[PBE+D3(BJ)] Al₂PCl₂Br (P2/m): mean atomic volume = 26.3 Å^3/atom